We ran r²SCAN on strontium gallium germanide (Sr8Ga2Ge) in C2/m and found that its B_0 is 20 GPa.